First-principles data

With the study of doping limits (r²SCAN, against HSE06's band edges), we obtain for Al<sub>17</sub>P<sub>18</sub>H<sub>3</sub> [Cm, no. 8] an n-type doping limit below the conduction band minimum of 0.33 eV, an E<sub>F</sub> − E<sub>V</sub> at the p-type doping limit of 1.34 eV and a minimum of the electron and hole doping limits of 0.33 eV.

Calculations on Sm3Si2B12 [Cmmm] (element: Si) with DFT-r2SCAN yield a surface energy for the energetically favored orientation and termination of 1.22 J/m^2, a work function of the most stable termination of the lowest-energy surface of 2.66 eV and a plan-view Si share of the lowest-surface-energy plane of 60 %.

Calculations on the (120) surface of Y2TeO6 [P212121] with DFT-r2SCAN yield an E<sub>surf</sub> of 1.22 J/m^2.

With DFT-r2SCAN, we obtain for cadmium silicon phosphide chalcopyrite an average volume per atom of 21.2 Å³ per atom.

With r²SCANh, we obtain for BaMg<sub>2</sub>Ga<sub>2</sub>N<sub>4</sub> [P4/m, no. 83] a theoretical smallest direct band-gap energy E<sub>g</sub>,dir of 2.86 eV, a volumetric mass density of 5.31 g/cc and an E<sub>hull</sub> (compound itself excluded from the hull) of -23 meV per atom.

Calculations on a neutral Nb vacancy in NbRuB2 [Pnma] with DFT-r2SCAN yield a change in net spin moment caused by a single vacancy of 0.00 μB.

With DFT-r2SCAN, we obtain for Cu<sub>3</sub>MoAsSe<sub>3</sub> [Pma2, no. 28] a volumetric mass density of 5.70 g/cc, an E<sub>hull</sub> (compound itself excluded from the hull) of 11 meV per atom and a crystal binding energy relative to isolated atoms of 3.80 eV/atom.

Calculations on Ti<sub>2</sub>GeO<sub>6</sub>(0 0 1) surface [C2/m, no. 12] (on: cation) with r²SCAN+U yield a H<sub>2</sub>O adsorption energy (ΔE<sub>ads</sub>) at a cationic metal or metalloid center of -0.83 eV, a NH<sub>3</sub> adsorption energy (ΔE<sub>ads</sub>) at a cationic metal or metalloid center of -1.30 eV and a cation-site adsorption energy of H<sub>2</sub>O relative to that of NH<sub>3</sub> of 0.47 eV.